Within GGA-PBE, LuYO₃ in P3m1, trigonal (with the lattice vectors of LaYO₃) (remark: without LO-TO splitting) is found to have a highest zone-center phonon of 462 cm-1.

löllingite-type ruthenium diarsenide was studied in PW91 (remark: without LO-TO splitting), where its highest zone-center phonon equals 291 cm-1.

BaCaNb2O6 in P4/mmm was studied in SevenNet-0 (machine-learned potential) (remark: without LO-TO splitting), where its highest zone-center phonon equals 651 cm-1.

Within PET-OMat-S (machine-learned potential), K₂WBr₃I₃ in R3m, rhombohedral (remark: without LO-TO splitting) is found to have a highest zone-center phonon of 193 cm-1.

VNb₂GeSi₅ in I4mm, tetragonal was studied in PET-OMat-S (machine-learned potential) (remark: without LO-TO splitting), where its highest zone-center phonon equals 333 cm-1.

Within MACE-MPA-0 (machine-learned potential), InBNP in P3m1, trigonal (remark: without LO-TO splitting) is found to have a highest zone-center phonon of 548 cm-1.

Ni₆PSn₂ in P6̄2m, hexagonal was studied in GGA-PBE (remark: without LO-TO splitting), where its highest zone-center phonon equals 397 cm-1.

Within GGA-PBEsol, B2 HfRu (remark: without LO-TO splitting) is found to have a highest zone-center phonon of 171 cm-1.